Calculated properties

We ran r2SCAN meta-GGA on an O atom (bonded to 1 In and 2 Ga; 3.08 Å from the defect) at an O vacancy holding one H (charge +1; as H on metal; the missing O was bonded to 2 In and 2 Ga; nearest metals Ga at 1.9 Å, In at 2.1 Å, In at 2.3 Å, Ga at 2.5 Å and Ga at 3.7 Å) in amorphous indium gallium oxide with an atomic In:Ga ratio of 1:2 (remark: such values missed their lab check; a learned potential made the glass; the structure isn't a minimum in HSE06) and found that its quadrupole coupling C_Q of ¹⁷O is 3.82 MHz and its field-gradient asymmetry η is 0.41.